DFT results

Hf4Cu3Sb in I4/mmm; r²SCAN; computed VBM–CBM gap: 0.00 eV
Cs3AuI2 in P-3m1, #164; HSEsol; computed VBM–CBM gap: 3.68 eV
LiSrCaMg2AlN4 in C2/m, #12; r²SCAN; computed VBM–CBM gap: 2.81 eV
LuBi3O6 in R-3, #148; r²SCAN; computed VBM–CBM gap: 2.75 eV